CsBr3 (P-1) was studied in optB86b-vdW, where its calculated VBM–CBM gap equals 1.94 eV.

MgCdSi₂SbAs₃ (#1) was studied in HSE06, where its mean Sb–neighbor distance (4 nearest neighbors) equals 2.671 Å.

Hg2Ge2N3As (C2) was studied in r2SCAN, where its ρ equals 8.360 g/cm3, its nearest-neighbor distance averaged over all atoms equals 2.038 Å, its unit-cell edge length a equals 10.19 Å, its b equals 5.095 Å, its unit-cell parameter c equals 5.736 Å and its cell angle beta (conventional cell) equals 117.7 °.

Within PET-OMat-S (machine-learned potential), Mg₅CdZn₄Sn₂ (#139) is found to have a lowest q = 0 optical phonon frequency ν_opt (minus sign if imaginary) of 31.67 cm⁻¹.